- Mo diffusion along the coincidence interface of Ir(111) with Si-terminated 3C-SiC(111), matched at 4:3 surface cells, rotated by 30°, SiC strained by 1.9% and 1.9%: PBEsol (remark: the same calculation in r2SCAN missed its lab check; an idealized interface) ΔE_sub of Mo relative to the most stable Mo state there 0.00 eV, energy of substitutional Mo paired with an Ir-site vacancy, relative to the lowest-energy Mo state there 1.38 eV
- Mo diffusion along the (11-21)[1-100] symmetric tilt grain boundary in hcp Ru: RPBE (remark: the same calculation in r2SCAN missed its lab check) ΔE_sub of Mo relative to the most stable Mo state there 0.00 eV, energy of substitutional Mo paired with an Ru-site vacancy, relative to the lowest-energy Mo state there 1.67 eV
- Mo diffusion along the Σ3(111)[1-10] symmetric tilt GB in fcc Rh: PBEsol (remark: the same calculation in r2SCAN missed its lab check) ΔE_sub of Mo relative to the most stable Mo state there 0.00 eV, energy of substitutional Mo paired with an Rh-site vacancy, relative to the lowest-energy Mo state there 1.70 eV